Calculated properties

Within HSE06 ΔSCF on r²SCAN geometries, an O atom (neighbours Ga at 1.84 Å (which has 4 O), Zn at 1.99 Å (5 O), Zn at 2.05 Å (4 O), Zn at 2.11 Å (4 O)) in amorphous GaZnO_x (Ga/Zn = 1/1) (defect-free quenched configuration #7) (remark: not checked against measurements; a learned potential made the glass) is found to have an O 1s XPS binding energy shift vs. the mean over O atoms in the defect-free film of -0.17 eV.